First-principles data

Task: estimate the PBEsol result for a (11-20)-oriented surface of SrPdNiZn in R3m (6.4 Å film).
Answer: work function Φ 3.69 eV